{"compound": "zinc-blende Si0.5Ge0.5", "system": "Ta_i diffusion, an ordered alloy, path: the lowest for long-range travel, charge 0", "method": "r²SCAN", "remark": "a change of spin could lower the barrier; a doubtful electronic state; it may have changed its form; not checked against measurements", "activation energy for migration in the most favorable orientation, (001) biaxial strain of -2% [eV]": 2.313}
{"compound": "rock-salt TiN", "system": "V_Ti-mediated Pd_Ti diffusion, path: the lowest for long-range travel", "method": "GGA-PBEsol", "remark": "a rival form or path lies close; it may have changed its form; not checked against measurements", "activation energy for migration in the most favorable orientation, (001) biaxial strain of -2% [eV]": 3.359, "E_m under [100] uniaxial stress at -1% strain (most favourable orientation) [eV]": 3.116, "E_m under [100] uniaxial stress at +1% strain (most favourable orientation) [eV]": 2.989}
{"compound": "zinc-blende InP", "system": "Cu_i diffusion, path: the lowest for long-range travel, charge +1", "method": "r²SCAN", "remark": "it may have changed its form; this method missed its lab check", "activation energy for migration in the most favorable orientation, (001) biaxial strain of -2% [eV]": 0.712}